First-principles data

Within r²SCAN, Ta3Mn2Rh [P4/mmm] is found to have a ħω_p (intraband, unscreened) of 3.67 eV, an unscreened plasma energy (minimum over polarisation directions) of 2.30 eV, a first (lowest) plasmon energy of 16.71 eV, a solar energy absorption of an opaque layer of 42 %, a T_vis of a 10 nm film of 16 % and a width of the hyperbolic frequency range of 0.00 eV.
Pt4InB [C2/c] was studied in r²SCAN, where its ħω_p (intraband, unscreened) equals 5.16 eV, its unscreened plasma energy (minimum over polarisation directions) equals 5.00 eV, its Q_LSP (−ε′/ε″) at 633 nm equals 0.27, its solar energy absorption of an opaque layer equals 39 %, its T_vis of a 10 nm film equals 32 % and its width of the hyperbolic frequency range equals 0.00 eV.
Within r²SCAN, intermetallic Ba2NiPt3Sn4 [P-4m2] is found to have a ħω_p (intraband, unscreened) of 4.03 eV, an unscreened plasma energy (minimum over polarisation directions) of 2.79 eV, a first (lowest) plasmon energy of 11.66 eV, a Q_LSP (−ε′/ε″) at 633 nm of 0.59, a solar energy absorption of an opaque layer of 40 % and a T_vis of a 10 nm film of 36 %.
LaPtCuGe2 (lanthanum platinum copper germanide) [P4/nmm] was studied in r²SCAN, where its ħω_p (intraband, unscreened) equals 5.06 eV, its unscreened plasma energy (minimum over polarisation directions) equals 3.93 eV, its first (lowest) plasmon energy equals 14.23 eV, its solar energy absorption of an opaque layer equals 43 %, its T_vis of a 10 nm film equals 32 % and its width of the hyperbolic frequency range equals 0.00 eV.
Within r²SCAN, intermetallic LaRh2Ga2 [I4/mmm] is found to have a ħω_p (intraband, unscreened) of 4.52 eV, an unscreened plasma energy (minimum over polarisation directions) of 3.49 eV, a first (lowest) plasmon energy of 13.78 eV, a Q_LSP (−ε′/ε″) at 633 nm of 0.05, a solar energy absorption of an opaque layer of 41 % and a T_vis of a 10 nm film of 26 %.
Within r²SCAN, intermetallic SrNiRh2Ga4 [R-3m] is found to have a ħω_p (intraband, unscreened) of 4.38 eV, an unscreened plasma energy (minimum over polarisation directions) of 1.75 eV, a first (lowest) plasmon energy of 13.81 eV, a Q_LSP (−ε′/ε″) at 633 nm of 0.57, a solar energy absorption of an opaque layer of 41 % and a T_vis of a 10 nm film of 38 %.
CaNi2B (calcium nickel boride) [P6_222] was studied in r²SCAN, where its ħω_p (intraband, unscreened) equals 2.57 eV, its unscreened plasma energy (minimum over polarisation directions) equals 2.32 eV, its first (lowest) plasmon energy equals 11.28 eV, its Q_LSP (−ε′/ε″) at 633 nm equals 0.36, its solar energy absorption of an opaque layer equals 39 % and its T_vis of a 10 nm film equals 27 %.
intermetallic Sr3Ir4Zn2 [C2/m] was studied in r²SCAN, where its ħω_p (intraband, unscreened) equals 2.23 eV, its unscreened plasma energy (minimum over polarisation directions) equals 1.52 eV, its first (lowest) plasmon energy equals 11.25 eV, its solar energy absorption of an opaque layer equals 53 %, its T_vis of a 10 nm film equals 29 % and its width of the hyperbolic frequency range equals 0.00 eV.
intermetallic CrMn2Pt [P4/mmm] was studied in r²SCAN, where its ħω_p (intraband, unscreened) equals 4.46 eV, its unscreened plasma energy (minimum over polarisation directions) equals 3.81 eV, its first (lowest) plasmon energy equals 11.41 eV, its solar energy absorption of an opaque layer equals 44 %, its T_vis of a 10 nm film equals 16 % and its width of the hyperbolic frequency range equals 0.09 eV.
intermetallic SrRuGa4 [Pmma] was studied in r²SCAN, where its ħω_p (intraband, unscreened) equals 3.99 eV, its unscreened plasma energy (minimum over polarisation directions) equals 2.41 eV, its first (lowest) plasmon energy equals 13.66 eV, its solar energy absorption of an opaque layer equals 46 %, its T_vis of a 10 nm film equals 21 % and its width of the hyperbolic frequency range equals 0.00 eV.
intermetallic Au8In2Bi [P-1] was studied in r²SCAN, where its ħω_p (intraband, unscreened) equals 5.01 eV, its unscreened plasma energy (minimum over polarisation directions) equals 4.22 eV, its first (lowest) plasmon energy equals 10.60 eV, its Q_LSP (−ε′/ε″) at 633 nm equals 0.95, its solar energy absorption of an opaque layer equals 27 % and its T_vis of a 10 nm film equals 23 %.
intermetallic ScMgZrZn [P4mm] was studied in r²SCAN, where its ħω_p (intraband, unscreened) equals 2.78 eV, its unscreened plasma energy (minimum over polarisation directions) equals 2.58 eV, its first (lowest) plasmon energy equals 13.51 eV, its Q_LSP (−ε′/ε″) at 633 nm equals 0.17, its solar energy absorption of an opaque layer equals 42 % and its T_vis of a 10 nm film equals 25 %.
Within r²SCAN, intermetallic Mg4Ag5 [P6_3/mcm] is found to have a ħω_p (intraband, unscreened) of 6.28 eV, a first (lowest) plasmon energy of 7.96 eV, a Q_LSP (−ε′/ε″) at 633 nm of 1.3, a solar energy absorption of an opaque layer of 18 %, a T_vis of a 10 nm film of 28 % and a width of the hyperbolic frequency range of 0.00 eV.
Within r²SCAN, intermetallic MgPd3Zn2 [P4/mmm] is found to have a ħω_p (intraband, unscreened) of 6.76 eV, an unscreened plasma energy (minimum over polarisation directions) of 6.26 eV, a Q_LSP (−ε′/ε″) at 633 nm of 0.72, a solar energy absorption of an opaque layer of 32 %, a T_vis of a 10 nm film of 38 % and a width of the hyperbolic frequency range of 0.00 eV.
Within r²SCAN, intermetallic BaLa3Au4 [Pm] is found to have a ħω_p (intraband, unscreened) of 2.72 eV, an unscreened plasma energy (minimum over polarisation directions) of 2.61 eV, a first (lowest) plasmon energy of 10.81 eV, a Q_LSP (−ε′/ε″) at 633 nm of 0.58, a solar energy absorption of an opaque layer of 41 % and a T_vis of a 10 nm film of 42 %.
PaFe2B6 (protactinium iron boride) [Immm] was studied in r²SCAN, where its ħω_p (intraband, unscreened) equals 2.81 eV, its unscreened plasma energy (minimum over polarisation directions) equals 2.72 eV, its first (lowest) plasmon energy equals 21.85 eV, its solar energy absorption of an opaque layer equals 45 %, its T_vis of a 10 nm film equals 20 % and its width of the hyperbolic frequency range equals 0.00 eV.